Calculated properties

Crystal	Space group	Method	Remark	E_mix (ref. CdSnP2 and CdSnAs2, both I-42d) [meV per atom]
monoclinic Cd2Sn2As3P	C2	r2SCAN+D3(BJ)	doubtful: it includes the strain energy of another functional's geometry	1.819